DFT results

When the (101) surface of Ca2MgCu4 (I4/mcm) (9.0 Å film) is calculated with DFT-HSE06, the calculated energy band gap is 0.00 eV.